triclinic BrClFr5I3 [No. 1], 37% unlike-species pairs, Cm ordering by DFT-HSE06 → calculated energy band gap 4.48 eV
triclinic AgCuGeHgTe4 [No. 1] by DFT-PBEsol → calculated energy band gap 0.00 eV